Compound; Symmetry; Case; Functional; Remark; Maximum zone-center phonon frequency (no LO-TO splitting) [cm^-1]
Nb2Pd; I4/mcm; -2.4% biaxial strain in the (001) plane; optPBE-vdW; without LO-TO splitting; 277